Computed values

According to r2SCAN+rVV10//rev-vdW-DF2, the reaction Ni(tmeda)Cl2(g) + BH3(g) → Ni(s) + BHCl2(g) + 2 C2H2(g) + 2 HCN(g) + 6 H2(g) (tmeda: tetramethylethylenediamine) (remark: this method missed its lab check, putting depositions too far uphill) has a ΔE_rxn (electronic) of 10.15 eV, a Gibbs reaction energy at 200 °C, all gases at 1 bar each of 2.27 eV, a Gibbs reaction energy at 300 °C, all gases at 1 bar each of 0.95 eV and a Gibbs reaction energy at 400 °C, all gases at 1 bar each of -0.38 eV.
According to optB88-vdW//rev-vdW-DF2, the reaction Hf(CH3O)(MeCp)2(CH3)(g) + SiCl4(g) → HfSi(s) + 2 cyclo[C(CH2)CHCHCHCH](g) + CO(g) + CH4(g) + 4 HCl(g) (remark: this method missed its lab check, putting depositions too far uphill) has a ΔE_rxn (electronic) of 8.76 eV, a Gibbs reaction energy at 200 °C, all gases at 1 bar each of 4.02 eV, a Gibbs reaction energy at 300 °C, all gases at 1 bar each of 3.17 eV and a Gibbs reaction energy at 400 °C, all gases at 1 bar each of 2.32 eV.
According to RPBE//rev-vdW-DF2, the reaction WBr5(g) + 5/2 H2O(g) → W(s) + 5/4 O2(g) + 5 HBr(g) (remark: this method missed its lab check, putting depositions too far uphill) has a ΔE_rxn (electronic) of 6.66 eV, a Gibbs reaction energy at 200 °C, all gases at 1 bar each of 4.45 eV, a Gibbs reaction energy at 300 °C, all gases at 1 bar each of 4.10 eV and a Gibbs reaction energy at 400 °C, all gases at 1 bar each of 3.76 eV.